Simulation summary

DFT (r2SCAN) run on TiMnRhGe (F-43m), +1.6% (001) biaxial strain finished: volume = 13 Å³ per atom
MACE-MPA-0 (machine-learned potential) run on CaRuO4 (I4_1/a), -1% (001) biaxial strain finished: lowest zone-center optical phonon frequency (negative if imaginary) = 68.19 cm-1
DFT (r2SCAN) run on ZrTi2AgIn2 (I4/mmm) (remark: without LO-TO splitting) finished: highest-frequency Γ mode without LO–TO splitting = 247 cm-1
DFT (PBEsol) run on Hf4CN3 (Pm-3m) finished: lattice parameter along the a axis = 4.528 angstrom, volumetric mass density = 13.73 g/cc, ⟨dNN⟩ = 2.264 angstrom
r2SCAN+D3(BJ) run on LiRhS2 (P-3m1), shear strain of +4.5% between the [0001] and [1-100] directions finished: lowest zone-center optical phonon frequency (negative if imaginary) = 154.1 cm-1, average high-frequency dielectric constant = 12.02, orientationally averaged refractive index in the long-wavelength limit = 3.467
GW (G0W0 from r2SCAN) run on MgZrN2 (R-3m), +2% equibiaxial strain in (0001), other strain components zero finished: calculated energy gap = 1.9 eV
BEEF-vdW run on Rb4ZnP2 (R-3m) finished: E_form = -0.4 eV per atom
DFT (r2SCAN) run on ordered AlAs0.4Sb0.6 (R-3m), -3% equibiaxial strain in (11-20), other strain components zero finished: ⟨dNN⟩ = 2.646 angstrom, min. Sb–1NN distance = 2.755 angstrom, maximum first-shell bond length around antimony = 2.840 angstrom
DFT (r2SCAN) run on Zr2FeGe (P2_1/m) finished: E_form = -0.4 eV per atom
DFT (PBEsol) run on TaTiC (Cm), on the lattice of TaVC finished: density of electronic states g(E) within roughly 0.2 eV on either side of the Fermi level = 0.705 states/eV per atom
DFT (PBEsol) run on V6CrMo3 (Amm2) finished: volume = 13 Å³ per atom
DFT (r2SCAN) run on ordered Ba0.5Sr0.25Ca0.25 (Imm2) finished: density of electronic states g(E) within roughly 0.4 eV on either side of the Fermi level = 1.385 states/eV per atom
DFT (PBEsol) run on Co9AlGa2 (Immm) finished: bulk elastic modulus = 208 GPa
DFT (PBEsol) run on MgPd5 (Cmmm) finished: density of electronic states g(E) within roughly 0.2 eV on either side of the Fermi level = 1.037 states/eV per atom
PET-MAD-S 1.6 (machine-learned potential) run on Hf2ZnN (R-3m) finished: E_form = -1.1 eV per atom
DFT (LDA) run on paraguanajuatite (bismuth(III) selenide), ε_[0001] = -3%, uniaxial finished: E(ε) − E(0) = 3.542 meV/atom, σ (uniaxial, tension positive) = -1.419 GPa